DFT results

| crystal | symmetry | functional | shear modulus G [GPa] | Young's modulus [GPa] |
|---|---|---|---|---|
| Cu2CrO5 | I41/a | r2SCAN+U | 44 | 114 |
| VCuO3 | R3c, No. 161 | r²SCAN | 42 | 115 |
| GaPtSc | Pnma, No. 62 | r²SCAN | 38 | 103 |
| TiFeO3 | Cc, No. 9 | r2SCAN+U | 73 | 192 |
| OsTh2Te | R-3m, No. 166 | r2SCAN+rVV10 | 41 | 107 |
| Cr3MgTe6 | P-31m, No. 162 | r²SCAN | 28 | 70 |
| Al2V3O6 | C2/m | r2SCAN+U | 124 | 303 |
| Ti3ZrC2 | P-3m1, No. 164 | r²SCAN | 52 | 138 |
| Al4Fe5 | I4/mmm, No. 139 | r²SCAN | 62 | 161 |
| Mg4Co5Ru3 | P-6m2 | r²SCAN | 44 | 120 |
| W6MnCo5Li2Na6O28 | Cm, No. 8 | r2SCAN+U | 21 | 57 |
| TeO2F2 | I4_1md, No. 109 | r²SCAN | 33 | 88 |
| ThGeO4 | I4_1/a, No. 88 | r²SCAN | 71 | 189 |
| Ru7CoSc4Sb4 | P-43m, No. 215 | r²SCAN | 105 | 266 |
| FeRhGa2 | I4/mmm | r²SCAN | 60 | 160 |
| MnNiLiO4 | Imma, No. 74 | r2SCAN+U | 69 | 177 |
| RbCd2MnO8H4 | P-1, No. 2 | r²SCAN | 12 | 31 |
| Ti4Ni2La3Ca5N12 | Amm2, No. 38 | r²SCAN | 39 | 105 |
| NaFe3Ni4Sb4 | P-43m | r²SCAN | 50 | 129 |
| Rb3SeS2 | Immm, No. 71 | r2SCAN+rVV10 | 5 | 13 |
| Ta3BN | Cmcm, No. 63 | r²SCAN | 169 | 427 |
| AlYSiTe | P3m1, No. 156 | r2SCAN+rVV10 | 37 | 94 |
| MnPoO3 | Pbca, No. 61 | r2SCAN+U | 22 | 61 |
| MgCa3Ba4Si4 | Pm, No. 6 | r²SCAN | 20 | 50 |